Simulation summary

Formula & System & Functional & Remark & Solution energy (taking up corundum and H2O and giving off monoclinic ZrO2) [eV per Al] \\
\hline
antipolar o-ZrO$_{2}$ (001) film (Pbca, freestanding, 6 cation layers thick) & indexed on a 10.1 × 5.3 × 5.1 Å cell, bare, doped with 1 Al for Zr and 1 interstitial H per 53 Å² cell, dopants in the second cation layer & one-shot HSE06 on r2SCAN+rVV10 orbitals and geometries & not checked against measurements; includes a lasting rearrangement of the host & -0.374 \\